First-principles data

crystal  symmetry  functional  formation enthalpy [eV/atom]
AuCd₈In₁₅Ge₈As₃₂  I4̄  r2SCAN+rVV10  -0.2